Simulation summary

Within r²SCAN+rVV10 on r²SCAN geometries, rhodium interstitial in amorphous Hf2Si2O5N2 (charge +1, Fermi level at mid-gap, mean over cells' lowest sites) (remark: not checked against measurements; a learned potential made the glass) is found to have an insertion energy relative to bulk Rh of 1.94 eV and an E_sol vs. isolated Rh atom of -3.85 eV.

Within PBE0-D3(BJ) on r²SCAN+rVV10 geometries, one Cl2 molecule in non-crystalline SiO2 with 1 mol of OH per 6 mol of Si (simulation cell Si36O75H6) (at one cell's lowest site, centred 2.95 Å from the nearest atom of the undisturbed glass, closest contact Cl to O 2.91 Å) (remark: not checked against measurements; the glass is a bond-switching model) is found to have a solution energy (relative to the free gas, negative if bound) of -0.27 eV.

Within HSE06 on r²SCAN geometries, ruthenium interstitial in amorphous TeO2 (charge 0, mean over cells' lowest sites) (remark: not checked against measurements; a learned potential made the glass) is found to have an E_sol vs. isolated Ru atom of -4.23 eV.

A Zn-for-Ir substitution in IrSi (Pnma, #62) (rich limits set by the pure elements or spontaneous vacancies, ignoring other compounds) was studied in RPBE on r²SCAN geometries (remark: not checked against measurements), where its defect formation energy of dissolved Zn, Ir-rich chemical potentials, bulk Zn reference equals 0.92 eV and its defect formation energy of dissolved Zn, Si-rich chemical potentials, bulk Zn reference equals -0.41 eV.